First-principles data

| Compound | Functional | Remark | Result |
|---|---|---|---|
| amorphous Ga44Zn35Ge21 oxide | r2SCAN+rVV10 | a learned potential made the glass | gravimetric density 5.114 g/cm³; Young's modulus (Y) 94.4 GPa; cation coordination number (mean) 4.45; bond length averaged over all bonds 1.898 Å; ΔE_form -1.82 eV atom⁻¹ |
| amorphous Ta16.3Al11.7Ti4.6O67.4 | r2SCAN+rVV10 | a learned potential made the glass | gravimetric density 5.993 g/cm³; Young's modulus (Y) 112 GPa; cation coordination number (mean) 5.29; bond length averaged over all bonds 1.911 Å; ΔE_form -3.10 eV atom⁻¹ |
| amorphous gallium-germanium-tellurium (22 at.% Ga, 25 at.% Ge and 53 at.% Te) | r2SCAN with HSE06's shift | a learned potential made the glass; this method failed a lab check: Tauc gap, between like materials | calculated band gap energy by the Tauc method 0.774 eV |
| amorphous tungsten-nickel-boron (52 at.% W, 13 at.% Ni and 35 at.% B) | r2SCAN | a learned potential made the glass | gravimetric density 15.00 g/cm³; ⟨CN⟩ 11.5; bond length averaged over all bonds 2.559 Å; ΔE_form 0.0117 eV atom⁻¹ |
| amorphous nickel-boron (62 at.% Ni and 38 at.% B) | r2SCAN | a learned potential made the glass | gravimetric density 7.662 g/cm³; ⟨CN⟩ 11.3; bond length averaged over all bonds 2.292 Å; ΔE_form -0.165 eV atom⁻¹ |
| amorphous Si17.5Al11.7B7.3O63.5 | r2SCAN | a learned potential made the glass | ε(0) 4.48 |
| amorphous In18.7Ga15.2Sn5.1O61 | r2SCAN+rVV10 | a learned potential made the glass | gravimetric density 6.359 g/cm³; Young's modulus (Y) 118 GPa; cation coordination number (mean) 5.33; bond length averaged over all bonds 2.056 Å; ΔE_form -1.87 eV atom⁻¹ |
| amorphous Hf24.1Al11Ba7.2O29.4N28.3 | r2SCAN | a learned potential made the glass | ε(0) 16.4 |